Calculated properties

formula, case, theory, remark, initial-state O 1s binding-energy shift (relative to its element's mean in the defect-free film) [eV], initial-state O 1s binding-energy shift (relative to the same atom without the defect) [eV]
a-In-Zn-O (cation ratio In:Zn = 1:5), "O atom (bonded to 4 Zn; 3.65 Å from the defect) at an O vacancy (charge +2; the missing O was bonded to 3 In and 1 Zn; nearest metals In at 2.3 Å, In at 2.4 Å, In at 2.7 Å, Zn at 2.8 Å and Zn at 3.2 Å)", r2SCAN meta-GGA, "not checked against measurements; a learned potential made the glass; without the cell's charged background, about 0.2 eV higher per unit of positive charge; with the core hole its sign may differ", 0.37, 0.13
a-In-Ga-O (cation ratio In:Ga = 2:1), "O atom (bonded to 3 In and 1 Ga; 2.68 Å from the defect) at an O vacancy holding one H (charge -1; as H on metal; the missing O was bonded to 2 In and 1 Ga; nearest metals Ga at 1.6 Å, In at 1.9 Å, In at 2.4 Å, In at 3.1 Å and Ga at 3.1 Å)", r2SCAN meta-GGA, "not checked against measurements; a learned potential made the glass; metals trap two of the electrons, and in HSE06 such forms are almost never as stable as charge +1; without the cell's charged background, about 0.2 eV higher per unit of positive charge; with the core hole its sign may differ", 0.18, 0.00
non-crystalline In–Ga–Zn oxide with [In]:[Ga]:[Zn] = 1:4:1, "O atom (bonded to 1 In and 2 Ga; 3.63 Å from the defect) at an O vacancy holding one H (charge -1; as H on metal; the missing O was bonded to 1 In and 3 Ga; nearest metals Ga at 1.8 Å, Ga at 2.0 Å, In at 2.5 Å, Ga at 2.5 Å and Ga at 3.1 Å)", r2SCAN meta-GGA, "not checked against measurements; a learned potential made the glass; metals trap two of the electrons, and in HSE06 such forms are almost never as stable as charge +1; without the cell's charged background, about 0.2 eV higher per unit of positive charge; with the core hole its sign may differ", -0.36, 0.19
non-crystalline In–Ga–Zn oxide with [In]:[Ga]:[Zn] = 2:1:3, "O atom (bonded to 3 In and 1 Zn; 2.94 Å from the defect) at interstitial H (charge -1; as H on metal; nearest metals Zn at 1.7 Å, Zn at 1.7 Å, Zn at 2.6 Å, Zn at 2.7 Å and Zn at 3.0 Å)", r2SCAN meta-GGA, "not checked against measurements; a learned potential made the glass; usually not the lowest form at this charge; includes a lasting rearrangement of the glass; without the cell's charged background, about 0.2 eV higher per unit of positive charge; with the core hole its sign may differ", -0.18, 0.15